r2SCAN+D3(BJ)-ATM gives a sheet of Nb2W2MoS10 (space group Cm) (2 layers) a work function Φ of 6.03 eV. DFT-LDA predicts that the NiAs-type BiNi(10-10) surface (slab thickness = 14.2 Å) has a work function Φ of 4.28 eV. revPBE gives the orthorhombic PdGe(010) surface (slab thickness = 7.2 Å) a work function Φ of 4.19 eV. DFT (PBE) predicts that a (10-10) film of PdTe2 (about 10 Å thick, with Se for the outermost Te) has a work function Φ of 5.15 eV. DFT-LDA gives a (010)-cut slab of ZrCaSi₂ (≈8-Å-thick layer with the outermost Ca substituted by La, indices in the ordered crystal's lattice basis) a work function Φ of 3.55 eV. DFT (PBEsol) predicts that the Al₂RhRu(110) surface (space group P4/mmm) (slab thickness = 4.2 Å) has a work function Φ of 4.85 eV. PBE+D3 gives the rock-salt SiC(001) surface (slab thickness = 4.1 Å) a work function Φ of 4.56 eV. Experiment gives SiC (phase not stated) a work function of 3.5 eV (apparent (Richardson) work function, thermionic emission). DFT (PBEsol) gives the PdPtTe₄(010) surface (space group P2₁/c) (slab thickness = 9.9 Å) a work function Φ of 4.56 eV.